DFT results

Task: estimate the r2SCAN result for Ti4CN3 (Pm-3m).
Answer: ΔH_f -1.73 eV atom⁻¹

Q: What does RPBE give for Hf2Nb3Al2Si2 (101) (Pnma) (remark: on (101), C next to Hf, H to Hf and Nb)?
A: The RPBE activation energy for CH4 dissociation from the gas phase is 0.66 eV and the RPBE energy of the CH4 dissociation transition state relative to the gas-phase molecule and clean surface is 0.66 eV.